First-principles data

TaZr₂TiN₄ [Pmm2, no. 25] / rev-vdW-DF2 / density of states N(E) averaged over approximately EF ± 0.2 eV: 0.403 states/eV per atom
V₂CSb [P6₃/mmc, no. 194] / DFT-r2SCAN / heat of formation: -0.37 eV atom⁻¹
MgZn4Te2Se3 [Cm] / PET-OMAD-S (machine-learned potential) (remark: without LO-TO splitting) / top zone-centre optical mode: 293 cm-1
delafossite silver indium oxide [R3̄m, no. 166], +1.2% strain applied along the [11̄00] axis / DFT-PBEsol / lowest Γ-point phonon frequency excluding acoustic modes (imaginary reported as negative): 83.97 cm-1